Calculated properties

1. zinc-blende GaAs (F-43m), I on As's site: DD-RSH-CAM (remark: this charge state isn't settled) d_NN(I–Ga) at q = +2 2.79 Å, off-center displacement of I (charge state +2) 0.04 Å, d_NN(I–Ga) at q = 0 2.79 Å, off-center displacement of I (charge state 0) 0.34 Å